PdCo₂Fe [#156] by EAM (force field) -> mean atomic volume 12.3 Å³/atom